DFT results

When intermetallic Ni₄Al₃Sn [Im3̄m] is calculated with DFT-PBEsol (remark: without LO-TO splitting), the top zone-centre optical mode is 318 cm⁻¹.

We ran DFT-PBE on ordered Mg₀.₄Hg₀.₆S₀.₂Te₀.₈ [Cm] (remark: doubtful: the gap is so narrow that the bands may be inverted) and found that its directionally averaged hole effective mass (harmonic mean) is 0.087 mₑ.